Computed values

rev-vdW-DF2 gives Cu in place of one N atom 4.3 Å below the TiN(100) surface (remark: run without spin, though it may be magnetic) a Δz of Cu from the topmost clean-surface atoms (positive outward) of -4.22 Å, a displacement Δr of Cu from its nominal lattice site of 0.08 Å, a nearest-neighbor Cu–Ti distance of 2.28 Å, an atoms-in-molecules (AIM) charge of copper of -0.97 e and a largest atomic displacement in the host lattice of 0.29 Å.